compound  symmetry  system  functional  remark  result  measured
Sn2S3Se  C2/m  -1% biaxial strain in the (001) plane  HSE06+D3(BJ)  -  computed direct gap Eg,dir 1.546 eV  -
Ge2S3  No. 148  -  HSE  -  computed direct gap Eg,dir 1.017 eV  -
Cs2N3Cl  P4/mbm  -  GGA-PBEsol  -  computed direct gap Eg,dir 3.965 eV  -
ramsdellite TiO2  -  -  WC  -  computed direct gap Eg,dir 2.647 eV  TiO2 (anatase, I41/amd): smallest direct gap 3.5 eV
Se2S  No. 1  -3.6% biaxial strain in the (001) plane, other dimensions held  HSE06+D3  -  computed direct gap Eg,dir 2.302 eV; hole eff. mass (directional harmonic avg.) 1.198 m₀; strain energy per atom 4.210 meV/atom; mean in-plane stress (negative in compression) -0.556 GPa  -
SiSn  No. 156  -  HSE  -  computed direct gap Eg,dir 1.042 eV  -
Sr2OTe  No. 129  at 6 GPa  B3LYP  -  computed direct gap Eg,dir 3.105 eV; optical transition energy (median) 7.402 eV  -
AlB2As3  No. 186  -  LDA  doubtful: the gap is so narrow that the bands may be crossed or inverted  computed direct gap Eg,dir 0.509 eV  -
As7PS12  No. 6  -  GW (G0W0 from PBEsol)  -  computed direct gap Eg,dir 1.732 eV  -
ZnSiO3  No. 155  -1.5% biaxial strain in the (0001) plane  LDA (VWN)  -  computed direct gap Eg,dir 3.818 eV  -
Na2SiMoN4  No. 82  +4.5% biaxial strain in the (001) plane, other dimensions held  HSE  -  computed direct gap Eg,dir 3.518 eV; hole eff. mass (directional harmonic avg.) 1.685 m₀; strain energy per atom 27.85 meV/atom; mean in-plane stress (negative in compression) 6.521 GPa  -
Ca3GeO5  No. 215  -1% biaxial strain in the (001) plane  HSE  -  computed direct gap Eg,dir 4.172 eV; strain energy per atom 0.955 meV/atom; mean in-plane stress (negative in compression) -0.948 GPa  -
Mg3Nb6O11  P-3m1  -2.25% biaxial strain in the (0001) plane, other dimensions held  MN12-SX  -  computed direct gap Eg,dir 1.784 eV  -
SiGe  No. 187  +1.5% biaxial strain in the (10-10) plane, other dimensions held  GW (G0W0 from r²SCAN)  -  computed direct gap Eg,dir 1.329 eV  -
SnIrTe  No. 14  -  HSE  -  computed direct gap Eg,dir 1.210 eV; optical transition energy (median) 3.489 eV  -
SnMg3Se2Te2  No. 160  -2.4% biaxial strain in the (11-20) plane  HSE  -  computed direct gap Eg,dir 1.620 eV  -